As measured, F2Mg3O4Si (Pnma) has a refractive index of 1.573 (norbergite, at 589 nm). When orthorhombic F2Mg3O4Si in Pnma is calculated with r2SCAN shifted to the HSE06 gap, the refractive index at 589 nm (along a) is 1.55, the refractive index at 589 nm (along b) is 1.55 and the refractive index at 589 nm (along c) is 1.57.
We ran r2SCAN shifted to the HSE06 gap on monoclinic BaO4Rb2Th in P2/m and found that its refractive index at 589 nm (at 33° from c) is 1.81, its refractive index at 589 nm (along b) is 1.87 and its refractive index at 589 nm (at 13° from a) is 1.90.
When Na4ScSbO6 in C2 is calculated with r2SCAN shifted to the HSE06 gap, the refractive index at 589 nm (perpendicular to the ab plane) is 1.75, the refractive index at 589 nm (along b) is 1.81 and the refractive index at 589 nm (along a) is 1.82.
When monoclinic Mg2N2Zn in C2/m is calculated with r2SCAN shifted to the HSE06 gap, the refractive index at 589 nm (along b) is 2.19, the refractive index at 589 nm (at 26° from a) is 2.36 and the refractive index at 589 nm (at 60° from c) is 2.57.